DFT results

Zn solute at the fcc Ir Σ3 (111)[1-10] STGB (coherent twin) (taking the place of iridium atoms, 5.21 solute atoms per square nanometre) was studied in r2SCAN meta-GGA, where its minimum Zn-Ir distance equals 2.71 Å, its Bader-analysis charge state of the zinc solute (negative = electrons gained) equals 0.67 e and its GB expansion along the plane normal, referenced to the clean GB equals -0.02 Å.